DFT results

At the GGA-PBEsol level, a neutral N vacancy (site 4 of 4) in In5AlN6 (R3) (24-atom cell, from the pure elements) shows a defect formation energy of 1.47 eV. At the r2SCAN+rVV10 level, the (11-20) surface of Al2CO (P-6m2) (6.9 Å film) shows an electron affinity of 2.80 eV.